formula & case & functional & remark & result \\
\hline
a-InZnO (In:Zn = 2:1) & In atom (bonded to 6 O; to 5 O without the defect; 2.70 Å from the defect) at interstitial H (charge +1; as a hydroxyl; nearest metals Zn at 2.3 Å, In at 2.6 Å, In at 2.7 Å, In at 2.7 Å and In at 2.8 Å) & LAK on r2SCAN geometries & such values missed their lab check, which had only other elements; a learned potential made the glass; the structure isn't a minimum in HSE06 & quadrupole coupling C_Q of ¹¹⁵In 240 MHz \\
amorphous In-Zn oxide (In:Zn = 5:1) & In atom (bonded to 6 O; 2.61 Å from the defect) at interstitial H (charge -1; as a hydroxyl; nearest metals In at 2.5 Å, In at 2.6 Å, In at 2.6 Å, In at 2.8 Å and In at 2.9 Å) & LAK on r2SCAN geometries & such values missed their lab check, which had only other elements; a learned potential made the glass; it may ionize in a larger cell; metals trap two of the electrons, and in HSE06 such forms are almost never as stable as charge +1 & quadrupole coupling C_Q of ¹¹⁵In -118 MHz \\
a-InGaO (In:Ga = 2:1) & In atom (with a share of the trapped electrons; neighbours O at 2.07, 2.12 and 2.22 Å; nearest metal In at 2.86 Å; 3.28 Å from the defect) at interstitial H (charge -1; as a hydroxyl; nearest metals In at 2.6 Å, In at 2.6 Å, In at 2.8 Å, In at 2.9 Å and In at 3.3 Å) & HSE06 on r2SCAN geometries & such values missed their lab check, which had only other elements; a learned potential made the glass; metals trap two of the electrons, and in HSE06 such forms are almost never as stable as charge +1 & quadrupole coupling C_Q of ¹¹⁵In 245 MHz; field-gradient asymmetry η 0.80 \\
amorphous phase of In-Ga-Zn-O with 10:1:1 cation stoichiometry & In atom (bonded to 5 O; to 6 O without the defect; 2.38 Å from the defect) at an O vacancy with one H 2.5 Å away (charge -1; as H on metal; the missing O was bonded to 3 In and 1 Ga; the metals nearest to the vacant site are Ga at 1.6 Å, In at 2.1 Å, In at 2.2 Å, In at 2.4 Å and In at 3.6 Å) & HSE06 on r2SCAN geometries & such values missed their lab check, which had only other elements; a learned potential made the glass; the structure isn't a minimum in HSE06; metals trap two of the electrons, and in HSE06 such forms are almost never as stable as charge +1; the sign means little, as η is near 1 & quadrupole coupling C_Q of ¹¹⁵In -260 MHz \\
amorphous In-Zn oxide (In:Zn = 1:5) & In atom (bonded to 5 O; to 4 O without the defect; 2.88 Å from the defect) at interstitial H (charge +1; as a hydroxyl; nearest metals Zn at 2.4 Å, Zn at 2.4 Å, Zn at 2.5 Å, In at 2.7 Å and Zn at 2.7 Å) & LAK on r2SCAN geometries & such values missed their lab check, which had only other elements; a learned potential made the glass & quadrupole coupling C_Q of ¹¹⁵In -280 MHz \\
a-InZnO (In:Zn = 1:2) & In atom (bonded to 6 O at 2.14 to 2.30 Å), quenched structure 3, no defects & LAK on r2SCAN geometries & such values missed their lab check, which had only other elements; a learned potential made the glass & quadrupole coupling C_Q of ¹¹⁵In 213 MHz \\
amorphous phase of In-Ga-Zn-O with 5:1:6 cation stoichiometry & In atom (with a share of the trapped electrons; neighbours O at 2.05, 2.18 and 2.21 Å; nearest metal In at 2.90 Å; 2.69 Å from the defect) at an O vacancy holding one H (charge -1; as H on metal; the missing O was bonded to 1 In and 2 Zn; nearest metals Zn at 1.9 Å, Zn at 2.0 Å, In at 2.4 Å, In at 2.7 Å and Zn at 2.8 Å) & HSE06 on r2SCAN geometries & such values missed their lab check, which had only other elements; a learned potential made the glass; metals trap two of the electrons, and in HSE06 such forms are almost never as stable as charge +1 & quadrupole coupling C_Q of ¹¹⁵In -294 MHz; field-gradient asymmetry η 0.77 \\
amorphous phase of In-Ga-Zn-O with 4:1:1 cation stoichiometry & In atom (bonded to 5 O and 1 H; to 6 O without the defect; 2.08 Å from the defect) at an O vacancy holding one H (charge +1; as H on metal; the missing O was bonded to 4 In; nearest metals In at 2.1 Å, In at 2.2 Å, In at 2.3 Å, In at 2.8 Å and In at 3.8 Å) & HSE06 on r2SCAN geometries & such values missed their lab check, which had only other elements; a learned potential made the glass & quadrupole coupling C_Q of ¹¹⁵In 263 MHz \\
amorphous phase of In-Ga-Zn-O with 2:1:3 cation stoichiometry & In atom (bonded to 6 O at 2.08 to 2.27 Å), quenched structure 5, no defects & r2SCAN with semicore states & such values missed their lab check, which had only other elements; a learned potential made the glass & quadrupole coupling C_Q of ¹¹⁵In 232 MHz \\
amorphous phase of In-Ga-Zn-O with 1:2:1 cation stoichiometry & In atom (bonded to 5 O; 2.76 Å from the defect) at interstitial H (charge -1; as a hydroxyl; nearest metals Zn at 2.3 Å, Ga at 2.6 Å, In at 2.7 Å, In at 2.7 Å and In at 2.8 Å) & DFT-r2SCAN & such values missed their lab check, which had only other elements; a learned potential made the glass; metals trap two of the electrons, and in HSE06 such forms are almost never as stable as charge +1; includes a lasting rearrangement of the glass; the sign means little, as η is near 1 & quadrupole coupling C_Q of ¹¹⁵In -256 MHz; field-gradient asymmetry η 0.99 \\
a-InGaO (In:Ga = 1:2) & In atom (bonded to 5 O; 3.19 Å from the defect) at an O vacancy holding one H (charge -1; as H on metal; the missing O was bonded to 3 Ga; nearest metals Ga at 1.6 Å, Ga at 2.1 Å, Ga at 2.9 Å, In at 3.1 Å and In at 3.4 Å) & LAK on r2SCAN geometries & such values missed their lab check, which had only other elements; a learned potential made the glass; metals trap two of the electrons, and in HSE06 such forms are almost never as stable as charge +1; includes a lasting rearrangement of the glass & quadrupole coupling C_Q of ¹¹⁵In 277 MHz \\
amorphous phase of In-Ga-Zn-O with 3:1:1 cation stoichiometry & In atom (bonded to 5 O; 3.98 Å from the defect) at an O vacancy with one H 2.7 Å away (charge -1; as H on metal; the missing O was bonded to 2 In and 1 Ga; the metals nearest to the vacant site are In at 1.5 Å, Ga at 1.7 Å, In at 2.9 Å, Zn at 3.2 Å and In at 3.3 Å) & DFT-r2SCAN & such values missed their lab check, which had only other elements; a learned potential made the glass; metals trap two of the electrons, and in HSE06 such forms are almost never as stable as charge +1; includes a lasting rearrangement of the glass & quadrupole coupling C_Q of ¹¹⁵In -239 MHz; field-gradient asymmetry η 0.82 \\
a-InZnO (In:Zn = 1:1) & In atom (bonded to 6 O at 2.08 to 2.32 Å), quenched structure 5, no defects & r2SCAN with semicore states & such values missed their lab check, which had only other elements; a learned potential made the glass & quadrupole coupling C_Q of ¹¹⁵In -204 MHz \\
amorphous phase of In-Ga-Zn-O with 3:2:1 cation stoichiometry & In atom (neighbours O at 2.11, 2.19, 2.19, 2.19 and 2.25 Å; H at 1.89 Å; nearest metal Ga at 3.07 Å; 1.89 Å from the defect) at an O vacancy holding one H (charge -1; as H on metal; the missing O was bonded to 2 In and 1 Ga; nearest metals In at 1.9 Å, In at 2.1 Å, Ga at 2.4 Å, Ga at 3.3 Å and Ga at 3.4 Å) & HSE06 on r2SCAN geometries & such values missed their lab check, which had only other elements; a learned potential made the glass; it may ionize in a larger cell; metals trap two of the electrons, and in HSE06 such forms are almost never as stable as charge +1 & quadrupole coupling C_Q of ¹¹⁵In 156 MHz; field-gradient asymmetry η 0.62 \\
amorphous In2O3 & In atom (bonded to 5 O at 2.05 to 2.30 Å), defect-free, quenched sample 5 & r2SCAN with semicore states & such values missed their lab check, which had only other elements; a learned potential made the glass & quadrupole coupling C_Q of ¹¹⁵In 272 MHz \\
amorphous phase of In-Ga-Zn-O with 2:3:1 cation stoichiometry & In atom (bonded to 5 O and 1 H; to 6 O without the defect; 2.11 Å from the defect) at an O vacancy holding two H (charge +2; as one H on metal and a hydroxyl; the missing O was bonded to 1 In and 2 Ga; nearest metals Ga at 1.9 Å, In at 2.1 Å, Ga at 2.5 Å, In at 3.1 Å and Ga at 3.5 Å) & LAK on r2SCAN geometries & such values missed their lab check, which had only other elements; a learned potential made the glass & quadrupole coupling C_Q of ¹¹⁵In 235 MHz \\